At the AM05 level, Au substituting for Ni (site 2 of 3) in Mn2Fe3Pt2Ni3 (space group P4mm) (16.7% Au) (remark: not the ground state) shows a near-Fermi-level density of states (DOS, window half-width ≈ 0.4 eV) of 0.989 states/eV per atom, a degree of spin polarisation around EF of -43.77 %, a net magnetic moment of the simulation cell (spin only) of 36.45 Bohr magnetons and a maximum local spin moment of 3.608 Bohr magnetons.
According to HSE, Mn substituting for Mo in Mo3Al2C (space group P4132) (1 in 12) (remark: doubtful: the cell isn't fully relaxed) has a near-Fermi-level density of states (DOS, window half-width ≈ 0.4 eV) of 0.393 states/eV per atom, a degree of spin polarisation around EF of 2.03 %, a net magnetic moment of the simulation cell (spin only) of 4.192 Bohr magnetons and a maximum local spin moment of 3.652 Bohr magnetons.
At the HSE level, a neutral vacancy on the Ni sublattice in NiHfY (space group P4/nmm) (24-atom host supercell) shows a near-Fermi-level density of states (DOS, window half-width ≈ 0.4 eV) of 0.718 states/eV per atom.
At the OFR2 level, substitutional Te on the S site (next to 3 Sn) in Sn3VS8 (space group R-3m) (sublattice concentration 1/16) shows a near-Fermi-level density of states (DOS, window half-width ≈ 0.4 eV) of 0.352 states/eV per atom, a degree of spin polarisation around EF of 41.45 %, a net magnetic moment of the simulation cell (spin only) of 1.973 Bohr magnetons and a maximum local spin moment of 1.258 Bohr magnetons.
According to r2SCAN+SOC, a neutral Sc vacancy (site 3 of 3) in Sc5AuAl4 (space group P4/mmm) (40-atom cell) has a near-Fermi-level density of states (DOS, window half-width ≈ 0.4 eV) of 0.520 states/eV per atom.
According to r²SCAN, ZnCuAgY3Mg3 (space group P3) has a near-Fermi-level density of states (DOS, window half-width ≈ 0.4 eV) of 0.783 states/eV per atom.
According to GGA-PBEsol, a neutral Cu vacancy in AuCu (space group Pmma) (32-atom cell) has a near-Fermi-level density of states (DOS, window half-width ≈ 0.4 eV) of 0.282 states/eV per atom.
According to r2SCAN+rVV10, Sn3InIr2Ca2 (space group Cm) has a near-Fermi-level density of states (DOS, window half-width ≈ 0.4 eV) of 0.376 states/eV per atom.
At the r²SCAN level, substitutional Sn on the Sb site (site 1 of 2) in Sc4Sb3Se (space group Cmmm) (sublattice concentration 1/12) shows a near-Fermi-level density of states (DOS, window half-width ≈ 0.4 eV) of 0.292 states/eV per atom.
According to HSE03, substitutional Cu on the Ge site in epsilon-Fe3Ge (sublattice concentration 1/6) has a near-Fermi-level density of states (DOS, window half-width ≈ 0.4 eV) of 0.383 states/eV per atom, a degree of spin polarisation around EF of -41.47 %, a net magnetic moment of the simulation cell (spin only) of 53.35 Bohr magnetons and a maximum local spin moment of 3.123 Bohr magnetons.
At the OFR2 level, Fe12PtPd3 (space group Im-3m) shows a near-Fermi-level density of states (DOS, window half-width ≈ 0.4 eV) of 1.000 states/eV per atom, a degree of spin polarisation around EF of -61.84 % and a maximum local spin moment of 2.747 Bohr magnetons.
According to r²SCAN, Ir substituting for Fe (8-fold site) in Fe5Si3 (space group P63/mcm) (1 in 20) (remark: doubtful: the cells may differ in a second way, such as a distortion that only some of them made, so their differences needn't come from the stated change) has a near-Fermi-level density of states (DOS, window half-width ≈ 0.4 eV) of 0.661 states/eV per atom, a degree of spin polarisation around EF of -59.52 %, a net magnetic moment of the simulation cell (spin only) of 36.06 Bohr magnetons and a maximum local spin moment of 2.340 Bohr magnetons.
At the r2SCAN+rVV10 level, Pt substituting for Nb in A15 Nb3Si (space group Pm-3n) (1 in 24) shows a near-Fermi-level density of states (DOS, window half-width ≈ 0.4 eV) of 0.819 states/eV per atom.
According to GGA-PBEsol, S substituting for Ni (site 1 of 2) in SrNi4O8 (space group R-3m) (1 in 8) has a near-Fermi-level density of states (DOS, window half-width ≈ 0.4 eV) of 0.488 states/eV per atom, a degree of spin polarisation around EF of 46.47 %, a net magnetic moment of the simulation cell (spin only) of 5.912 Bohr magnetons and a maximum local spin moment of 1.209 Bohr magnetons.
According to HSE, a neutral W-on-S antisite defect (site 5 of 6) in WTaS3Te (space group P1) (24-atom host supercell) has a near-Fermi-level density of states (DOS, window half-width ≈ 0.4 eV) of 0.238 states/eV per atom.
At the GGA-PBEsol level, substitutional Ti on the Zr site (site 2 of 2) in WTa2Zr2C5 (space group Cm) (sublattice concentration 1/6) shows a near-Fermi-level density of states (DOS, window half-width ≈ 0.4 eV) of 0.304 states/eV per atom.
According to BEEF-vdW, a neutral vacancy on the Zn sublattice in Zn4CaSi3 (space group P4/mmm) (32-atom host supercell) has a near-Fermi-level density of states (DOS, window half-width ≈ 0.4 eV) of 0.227 states/eV per atom.
According to GGA-PBEsol, substitutional Mg on the Pt site in L12 Pt3Co (sublattice concentration 1/24) has a near-Fermi-level density of states (DOS, window half-width ≈ 0.4 eV) of 1.270 states/eV per atom, a degree of spin polarisation around EF of -46.22 % and a maximum local spin moment of 1.885 Bohr magnetons.
According to r2SCAN+SOC, a neutral S-on-Ge antisite defect in Y6Ge2Se3S (space group P-1) (36-atom host supercell) has a near-Fermi-level density of states (DOS, window half-width ≈ 0.4 eV) of 0.305 states/eV per atom.
At the MS-B86bl level, a neutral vacancy on the vanadium sublattice (site 1 of 2) in V2Ta4C3 (space group P3m1) (36-atom host supercell) shows a near-Fermi-level density of states (DOS, window half-width ≈ 0.4 eV) of 0.450 states/eV per atom.
At the r²SCAN level, substitutional Sn on the Si site in dihafnium silicide (space group I4/mcm) (sublattice concentration 1/8) shows a near-Fermi-level density of states (DOS, window half-width ≈ 0.4 eV) of 0.401 states/eV per atom.
According to GGA-PBEsol, a neutral vacancy on the Sr sublattice in Ag4PdSr (space group P-6m2) (36-atom host supercell) has a near-Fermi-level density of states (DOS, window half-width ≈ 0.4 eV) of 0.275 states/eV per atom.
According to r²SCAN, Al6PtNiCo4 (space group C2/m) has a near-Fermi-level density of states (DOS, window half-width ≈ 0.4 eV) of 0.321 states/eV per atom, a degree of spin polarisation around EF of 34.23 %, a GH of 104.8 GPa, a polycrystalline Young's modulus (Hill) of 263.6 GPa, a maximum local spin moment of 0.847 Bohr magnetons and a ΔE_mix vs. Cmmm Co2PtAl3 and Cmmm Co2NiAl3 of -19.78 meV per atom.
According to HSE, MnIrBa2O6 (space group Fm-3m) has a near-Fermi-level density of states (DOS, window half-width ≈ 0.4 eV) of 0.278 states/eV per atom, a degree of spin polarisation around EF of -28.95 % and a maximum local spin moment of 3.815 Bohr magnetons.